Calculated properties

compound	symmetry	system	theory	remark	Fermi contact hyperfine coupling of ⁵³Cr [MHz]	anisotropic hyperfine constant b of ⁵³Cr (A∥ = a + 2b) [MHz]
antiferrodistortive SrTiO3	-	Cr(Ti), charge -1, spin 3/2, about C1 symmetry, nucleus: Cr with 6 O at 1.97 to 1.99 Å, part of the defect and with the most spin	PBEsol on HSE06 geometries	transition-metal guests' couplings missed their lab check; some of the distortion may be the host's own; its structure isn't quite that of the measured centre; the orbital term is left out, and may be large	25.5	-0.08
bixbyite In2O3	Ia-3, no. 206	Cr(In), charge +2, spin 1/2, on the In site with 6 O at a mean 2.19 Å, about C2 symmetry, nucleus: Cr with 6 O at 1.73 to 2.24 Å, part of the defect and with the most spin	PBEsol on HSE06 geometries	transition-metal guests' couplings missed their lab check; the orbital term is left out, and may be large	27.4	24.4